First-principles data

Compound	Symmetry	Case	Functional	Remark	Result
tetragonal AgCd2GaO4	No. 121	conduction-band electrons	r2SCAN + SOC	The undoped crystal's own electrons and holes change the coefficient by 10 μV/K or more up to 10¹⁹ per cm³ at 300 K, up to 10¹⁹ at 600 K and up to 10²⁰ at 900 K, and the second set's often at heavier doping and lower temperature too. Those values hang on the overlap, and on giving electrons and holes the same relaxation time. r2SCAN can close a real gap. HSE06 gives these bands a gap of 1.07 eV	S (900 K, doping 1e+18 cm⁻³) -66 μV/K; S (900 K, doping 1e+19 cm⁻³) -67 μV/K; S (900 K, doping 1e+20 cm⁻³) -72 μV/K
tetragonal TiPt5Ga	No. 123	-	PBEsol + SOC	-	Drude plasma frequency in the a direction 4.1 eV; c-axis plasma frequency 2.4 eV
trigonal GaGeSe3	No. 162	evaluated at temperature T = 300 K	r2SCAN+rVV10	-	lattice thermal conductivity κL of an individual 100 nm crystallite along the a axis 2.2 W m⁻¹ K⁻¹; lattice thermal conductivity along the b axis within a single 100 nm grain 2.2 W m⁻¹ K⁻¹; κL ∥ c (within one 100 nm grain) 0.55 W m⁻¹ K⁻¹
ScGaO3	P63/mmc	electrons	r2SCAN + SOC	-	S (300 K, doping 1e+18 cm⁻³) -371 μV/K; S (300 K, doping 1e+19 cm⁻³) -183 μV/K; S (300 K, doping 1e+20 cm⁻³) -58 μV/K